Calculated properties

According to ωB97M-V//r2SCAN+rVV10, the etch step *HfBr2 + HBr(g) → *HfBr2-Br + H (on 1 O) (HBr splitting its H-Br bond; once the site has reacted with 2 HBr) on clean monoclinic HfO₂(001) surface (1.06 nm² slab cell) (remark: not checked against measurements; the surface is metastable, as it has a lower form) has an activation barrier (from the adsorbed state) of 0.10 eV, a transition-state energy (relative to the separated reactants) of -0.20 eV and an overall barrier (largest rise from any state to a later one) of 0.10 eV.

At the PBEsol on r2SCAN+rVV10 geometries level, bulk tetragonal (P42/nmc) ZrO2 (clamped to the polar phase's lattice in its (100) plane, pseudocubic indices, fourfold axis in the plane along the polar phase's long axis) (remark: not checked against measurements) shows an energy relative to the polar phase at that lattice of 36 meV per formula unit.

At the DD-PBE0 on HSE06 geometries level, a Ga antisite on the N site in wurtzite GaN (charge -1, spin 1/2, about Cs symmetry, nucleus: Ga with 3 N at 1.93 to 1.96 Å and 1 Ga at 2.26 Å, 2.26 Å from the atom with the most spin) shows a quadrupole coupling eQVzz/h of ⁶⁹Ga of -8.06 MHz and a net spin on the atom (in its Voronoi cell) of 0.160 electrons.

According to CCSD(T)//PBE0-D3(BJ), the gas-phase reaction TiH(NEt2)3 → Ti(NEt2)2 + HNEt2 (remark: not checked against measurements) has a reaction enthalpy at 298 K of 274.0 kJ/mol.